| Compound | Space group | System | experiment | Method | Calculated E_gap [eV] |
|---|---|---|---|---|---|
| triclinic C12H12N2Te2 | #2 | -1.2% uniaxial strain parallel to [001] | - | HSE06+D3(BJ) | 2.15 |
| hexagonal Mo1 Se4 Te2 W2 | #187 | - | - | r2SCAN+rVV10 | 0.88 |
| HfCoGe | Pnma | - | - | BLYP | 0.00 |
| Mg2YSbO6 | R3 | +3.6% shear strain between [0001] and [1-100] | - | HSEsol | 5.22 |
| tetragonal Ag1 Cu2 F8 Sc1 | #82 | (001)-plane biaxial strain: +1.2% | - | r2SCAN meta-GGA | 0.48 |
| monoclinic Cl4 Cu1 In1 | #12 | - | - | PBE0 | 2.31 |
| chalcopyrite AgGaSe2 | - | at 4 gigapascals | AgGaSe2 (I-42d) at ambient pressure: band gap 1.83 eV (direct) | revPBE0 | 2.30 |
| chalcopyrite-type ZnSnP2 | - | +3% biaxial strain parallel to (110), zero out-of-plane strain | unstrained ZnSnP2 (chalcopyrite, I-42d): band gap 1.45 eV | SG4 | 0.46 |